[r²SCAN] W3Mo (space group Fm-3m): heat of formation = 0.00 eV/atom
[r2SCAN+rVV10] Sn3Se4 (space group C2/m): heat of formation = -0.42 eV/atom